Simulation summary

Formula & Case & Functional & Remark & Sole stable charge state within the In$_{0.5}$Ga$_{0.5}$As band gap [e] \\
\hline
As dangling bond (back-bonded to two Ga and one In) with added H near the Al$_{2}$O$_{3}$/In$_{0.5}$Ga$_{0.5}$As(110) interface & 1.0 Å into In$_{0.5}$Ga$_{0.5}$As from interface 2, the lower-side (110) In$_{0.5}$Ga$_{0.5}$As–Al$_{2}$O$_{3}$ interface & HISS & one site in one model; shallow levels aren't counted; a lower structure may be missing & 0.00 \\